First-principles data

formula, space group, system, method, remark, result, experiment
Gd3NCl6, P-1, -, r²SCAN+rVV10, the magnetic order is undecided, net magnetic moment μ 0.00 μB/atom, -
CsClO4, Pnma, -, r²SCAN, -, crystallographic density D_x 3.32 g/cm3; energy above the lowest-energy combination of other phases 16 meV per atom; cohesive energy 2.98 eV atom⁻¹, density 3.317 g/cm³ (277 K)
(310)-oriented Ba3Ta4O12 surface, "Im-3m, #229", -, r²SCAN, -, specific surface energy 1.29 J/m2, -
Co(NO3)2·2H2O, "P21/c, #14", -, r²SCAN+U, -, calculated direct band gap 3.45 eV, -
K2GeOS2, "C2/m, #12", -, HSE06, -, calculated direct band gap 4.19 eV; calculated band gap with SOC 4.08 eV, -
Mn3GaN, "Pm-3m, #221", -, "PBEsol+DMFT at 600 K with a fixed double counting, paramagnetic", -, "DMFT bandgap E_g in the PM phase 0.0 eV; largest unscreened (instantaneous) local moment along one axis within DMFT 3.28 μ_B; maximum persistent local moment μ_loc (one Cartesian component, paramagnetic DMFT) 2.95 μ_B", -
LiSbS, "P4/nmm, #129", -, r²SCAN+rVV10, -, volume 22.7 Å³/atom, -
Mg2Ge3O8, "C2/m, #12", -, r²SCAN, -, crystallographic density D_x 4.88 g/cm3; energy above the lowest-energy combination of other phases 37 meV per atom; cohesive energy 5.10 eV atom⁻¹, -
Ba2Mg3H10, "C2/m, #12", -, r²SCAN, -, volume 12.7 Å³/atom, -
BaAl4O7, "C2/c, #15", -, r²SCAN, -, ΔE_f -3.31 eV atom⁻¹, -
Sr3Cr2O7, "I4/mmm, #139", -, r²SCAN+U, -, ΔE_f -2.74 eV atom⁻¹, -
KAu4Sn6, "Fddd, #70", -, r²SCAN, -, crystallographic density D_x 9.41 g/cm3; energy above the lowest-energy combination of other phases -14 meV per atom; cohesive energy 3.31 eV atom⁻¹; total density of states (TDOS) at E_F 0.29 per eV per atom, -
AgAlSnTe4, "I-4, #82", -, PBEsol, -, ΔE_f -0.21 eV atom⁻¹, -
Cu3Co3Te2O12, "I213, #199", -, r²SCAN+U, -, K_0 162 GPa, -
LaPtSb, "F-43m, #216", -, r²SCAN, -, net magnetic moment μ 0.00 μB/atom, -
Sr2GaPS5, "Pnma, #62", no spin, r²SCAN+rVV10, -, crystallographic density D_x 3.44 g/cm3; cohesive energy 4.28 eV atom⁻¹, -
NaCa2, P4/nmm, -, r²SCAN, -, net magnetic moment μ 0.00 μB/atom, -
Sb8S3, "R-3m, #166", -, r²SCAN+rVV10, -, K_0 38 GPa, -
KScO2, "R-3m, #166", -, r²SCAN, -, net magnetic moment μ 0.00 μB/atom, -
(110)-oriented TiSn2O4 surface, "P42/mbc, #135", -, r²SCAN+rVV10, -, specific surface energy 0.42 J/m2, -
Hf5Ga3, I4/mcm, -, r²SCAN, -, maximum atomic magnetic moment μ_max 0.44 μ_B; saturation magnetic polarisation J_s 0.22 T; Fermi-level spin polarization magnitude 13 %; ferromagnetic stabilization energy relative to the lowest competing magnetic order 7 meV per magnetic atom, -
matlockite-type CaHBr, -, -, r²SCAN+rVV10, -, K_0 30 GPa, -
MgMn2, "P63/mmc, #194", -, r²SCAN, -, K_0 53 GPa, -
LuSc3Mn4Si4, "Pm, #6", -, r²SCAN, -, K_0 90 GPa, -